Calculated properties

(101)-oriented Pd5Cu4 surface in No. 139, film 6.7 angstroms in thickness | HSE06 | density of states within about 0.2 eV of the Fermi level: 0.393 states/eV per atom
(11-20)-oriented CoNiCu6 surface in No. 160, film 6.2 angstroms in thickness | r²SCAN | density of states within about 0.2 eV of the Fermi level: 0.422 states/eV per atom | largest spin moment on one atom: 2.138 μB
Sc3Zn7Ga2 in C2/m, (100) surface, 8.5 Å film | HSEsol | density of states within about 0.2 eV of the Fermi level: 0.429 states/eV per atom
(100)-oriented Pd2AsTe surface in No. 14, film 8.1 angstroms in thickness | HSE12s | density of states within about 0.2 eV of the Fermi level: 0.301 states/eV per atom
Ti3Co2Cu3 in P-62m | r²SCAN+rVV10 | density of states within about 0.2 eV of the Fermi level: 0.570 states/eV per atom
Mg3ZnAl3Ge2 in No. 189 | vdW-DF-cx | density of states within about 0.2 eV of the Fermi level: 0.244 states/eV per atom
(101)-oriented Sr6Sb3O2 surface in No. 139, film 14.6 angstroms in thickness | r²SCAN | density of states within about 0.2 eV of the Fermi level: 0.615 states/eV per atom
(101)-oriented Tl2WBr6 surface in No. 87, film 17.6 angstroms in thickness | BEEF-vdW | density of states within about 0.2 eV of the Fermi level: 1.264 states/eV per atom
(100)-oriented Ti3PdAl2 surface in No. 65, film 7.6 angstroms in thickness | r²SCAN | density of states within about 0.2 eV of the Fermi level: 1.171 states/eV per atom
(100)-oriented Nb2In5 surface in No. 127, film 10.0 angstroms in thickness | OFR2 | density of states within about 0.2 eV of the Fermi level: 0.834 states/eV per atom
Fe2PtNi4 in No. 8 | r²SCAN | density of states within about 0.2 eV of the Fermi level: 0.786 states/eV per atom | spin polarisation near the Fermi level: -61.86 % | largest spin moment on one atom: 3.183 μB
Pt5Al in P4/mmm, (101) surface, 10.8 Å film | PBEsol | density of states within about 0.2 eV of the Fermi level: 0.961 states/eV per atom
ScPdIn2 in C2/m, (110) surface, 4.5 Å film | PBEsol (remark: doubtful) | density of states within about 0.2 eV of the Fermi level: 0.726 states/eV per atom
PdAu8, (110)-oriented film, approximately 12 Å thick, {100} in cubic notation, with platinum replacing the outermost gold | r²SCAN | density of states within about 0.2 eV of the Fermi level: 1.022 states/eV per atom
(11-20)-oriented ordered Mg2RhSn0.5Ge0.5 surface in No. 187, film 11.0 angstroms in thickness | HISS | density of states within about 0.2 eV of the Fermi level: 0.306 states/eV per atom
(110)-oriented TiWN surface in No. 109, film 4.5 angstroms in thickness | rev-vdW-DF2 | density of states within about 0.2 eV of the Fermi level: 0.943 states/eV per atom
(100)-oriented La3B2N4 surface in No. 71, film 5.4 angstroms in thickness | r²SCAN (remark: doubtful: the cells may differ in a second way, such as a distortion that only some of them made, so their differences needn't come from the stated change) | density of states within about 0.2 eV of the Fermi level: 0.370 states/eV per atom
MgRh2Zn2 in No. 127 | LDA | density of states within about 0.2 eV of the Fermi level: 0.347 states/eV per atom
(10-10)-oriented Pd3Cu surface in No. 194, film 9.3 angstroms in thickness | r²SCAN (remark: doubtful) | density of states within about 0.2 eV of the Fermi level: 1.202 states/eV per atom
ordered Ba0.75Sr0.25 in No. 63 | r²SCAN | density of states within about 0.2 eV of the Fermi level: 1.252 states/eV per atom
Ni4Al in Imma, (001) surface, 11.9 Å film | optPBE-vdW | density of states within about 0.2 eV of the Fermi level: 1.129 states/eV per atom | spin polarisation near the Fermi level: -33.21 % | largest spin moment on one atom: 0.285 μB
(110)-oriented Mg8Au3Sn2 surface in No. 65, film 7.6 angstroms in thickness | r²SCAN | density of states within about 0.2 eV of the Fermi level: 0.463 states/eV per atom
Mg4In3Ga in P4/mmm, (110) surface, 4.5 Å film | LDA (remark: doubtful) | density of states within about 0.2 eV of the Fermi level: 0.376 states/eV per atom
(11-20)-oriented PtBi2Se surface in No. 166, film 7.9 angstroms in thickness | r²SCAN | density of states within about 0.2 eV of the Fermi level: 0.528 states/eV per atom
(10-10)-oriented ZrTaAlC surface in No. 186, film 5.5 angstroms in thickness | HSE06 | density of states within about 0.2 eV of the Fermi level: 0.433 states/eV per atom
ScZr2Zn6, (10-10)-oriented film, film thickness ca. 13 Å, Miller–Bravais indices {11-20} in the underlying hexagonal lattice | r²SCAN | density of states within about 0.2 eV of the Fermi level: 0.868 states/eV per atom
(100)-oriented V8Au surface in No. 139, film 17.7 angstroms in thickness | HISS (remark: doubtful: a missing or small moment may come from starting with too little spin, or none) | density of states within about 0.2 eV of the Fermi level: 0.715 states/eV per atom
(311)-oriented Mn3Pt surface in No. 221, film 6.5 angstroms in thickness | r²SCAN | density of states within about 0.2 eV of the Fermi level: 0.559 states/eV per atom | spin polarisation near the Fermi level: -35.22 % | largest spin moment on one atom: 4.373 μB
Sc3Ir2In3 in No. 189 | r²SCAN | density of states within about 0.2 eV of the Fermi level: 0.695 states/eV per atom
BaPtAl2 in Cmcm, (001) surface, 14.6 Å film | r²SCAN | density of states within about 0.2 eV of the Fermi level: 0.560 states/eV per atom
(001)-oriented CmAs surface in No. 225, film 5.8 angstroms in thickness | LDA | density of states within about 0.2 eV of the Fermi level: 0.177 states/eV per atom | spin polarisation near the Fermi level: 28.14 % | largest spin moment on one atom: 6.642 μB
MgLaIr2Ge2 in No. 164 | HSE06 | density of states within about 0.2 eV of the Fermi level: 0.551 states/eV per atom